Simulation summary

With r2SCAN+rVV10, we obtain for RbNa(NH2)2 in Pnma a u_rms(N) along a at 298 K of 0.153 Å, a u_rms(N) along b at 298 K of 0.174 Å, a square root of the c-axis mean-square displacement (MSD) of N at 298 K of 0.149 Å, a u_rms(H) along a at 298 K of 0.225 Å, a u_rms(H) along b at 298 K of 0.236 Å and a square root of the c-axis mean-square displacement (MSD) of H at 298 K of 0.226 Å.
With DFT (r2SCAN), we obtain for ScMoO4F in C2/m (remark: without LO-TO splitting) a highest phonon wavenumber at q = 0 (without LO–TO splitting) of 996 cm-1.
Calculations on Cs2GaSb2 in Pnma with r2SCAN+rVV10 yield a Cs RMS displacement per axis at 298 K of 0.182 Å, a Ga RMS displacement per axis at 298 K of 0.138 Å and a Sb RMS displacement per axis at 298 K of 0.148 Å.
With r2SCAN+rVV10, we obtain for BaTiAs2 in Cmcm (remark: has imaginary modes; may be too low, without LO-TO splitting) a maximum phonon wavenumber of 329 cm-1.